First-principles data

Q: What does r2SCAN give for SrIr3Ge3 (space group I4/mmm)?
A: The formation energy per atom is -0.52 eV/atom.

Q: What does PBEsol give for Co2CN (space group P-6m2)?
A: The formation energy per atom is 0.52 eV/atom.

Q: What does r²SCAN+rVV10 give for Sc2SbSe2 (space group R-3m)?
A: The formation energy per atom is -1.43 eV/atom.

Task: estimate the r2SCAN result for Al2Mo3N6 (space group P63/mcm).
Answer: formation energy per atom -0.97 eV/atom